- WSiC₂ (P6₃mc): PBE lowest optical-branch frequency at the BZ center (negative for an imaginary mode) 51.72 cm⁻¹